We ran r²SCAN on the Mg–vacancy complex (Mg$_\text{B}$–V$_\text{N}$) in hexagonal boron nitride (at the measured lattice, charge -2, atom: B with 2 N at 1.49 to 1.62 Å and 1 B at 1.86 Å, 1.2 Å from the defect) (remark: the vacancy's electrons may be shared out unevenly) and found that its Bader charge of B (ground state) is 0.94 e and its change in the Bader charge of B (from the perfect crystal) is -1.28 e.
When decohesion at a (100) layer of interstitial boron atoms in copper (space group Fm$\bar{3}$m, cubic) (boron sheet concentration 3.92/nm², equivalent to 1 in every 4 primitive planar cells, neutral supercell, to be split at an interlayer distance of 1.79 Å, B in the still intact crystal) is calculated with r²SCAN, the Bader charge of B is -0.22 e and the shortest B-Cu distance is 1.91 Å.